r2SCAN predicts that the (20-1) face of Ni3Cu [C2/m, no. 12] (Cu termination above Ni) has a WF of 4.56 eV.
r2SCAN predicts that the (101) surface of CaAuZnSi2 [I-4m2] (ending in Ca over Au) has a WF of 2.11 eV.
r2SCAN predicts that the (0001) surface of La5Ge3 [P63/mcm] (ending in 2 La over La3Ge3) has a WF of 2.13 eV.
r2SCAN gives the (010) face of V2P5O16 [P2/c, no. 13] (2 O termination above 2 O) a WF of 7.23 eV.
r²SCAN+rVV10 gives the (001) surface of Cu5Sn2Te7 [C2] (ending in Cu over Te) a WF of 4.64 eV.
r2SCAN gives the (001) face of BaAl2Si2 [Cmcm, no. 63] (Ba termination above Si) a WF of 1.74 eV.
r2SCAN predicts that the (101) face of Sc2CoAl4Ge2 [I4/mmm, no. 139] (Al termination above Ge) has a WF of 4.20 eV.
r2SCAN predicts that the (0001) face of Ni3Pb2S2 [R-3m, no. 166] (S termination above Ni3Pb) has a WF of 5.26 eV.